DFT results

Calculations on RbBa₂O₆At (R-3) with PBEsol yield a ΔEf of -1.7 eV atom⁻¹.